| Formula | Space group | System | Functional | Result | expt. |
|---|---|---|---|---|---|
| orthorhombic GaIn₂P₃ | Imm2 | - | GGA-PBE | length of lattice vector a 4.099 Å; b-axis length 12.31 Å; unit cell dimension c 5.817 Å; mass density 4.439 g/cm³; mean nearest-neighbour (NN) spacing 2.452 Å | - |
| trigonal ordered In₀.₅Al₀.₅Bi | P3m1 | in the InAlSb₂ lattice | rSCAN | theoretical band gap Eg 0.0 eV | - |
| KI | Fm-3m | - | SCAN | bulk modulus B 13 GPa | bulk modulus = 11.7 GPa |
| orthorhombic ZnGeCSe | I2₁2₁2₁ | (100)-plane biaxial strain: +3% | GGA-PBEsol | strain energy 11.71 meV/atom; mean in-plane stress σ∥ (positive = tensile) 3.845 GPa | - |
| rhombohedral ordered In₁.₅Al₀.₅O₃ | R3 | - | MACE-MPA-0 (machine-learned potential) | V/N 12 Å^3/atom | - |
| trigonal Ni₃Fe₂ | P3̄m1 | (0001)-plane biaxial strain: -3% | PET-OMat-S (machine-learned potential) | V/N 10 Å^3/atom | - |
| LuCo2GeSi | I4mm | - | GGA-PBE | mass density 8.830 g/cm³; mean nearest-neighbour (NN) spacing 2.416 Å; length of lattice vector a 3.876 Å; unit cell dimension c 9.854 Å; ⟨dNN⟩ (Lu site, 22-fold coordination) 3.274 Å | - |
| tetragonal Ni₃Pt₃CoFe | P4̄m2 | - | GGA-PBEsol | V/N 12 Å^3/atom | - |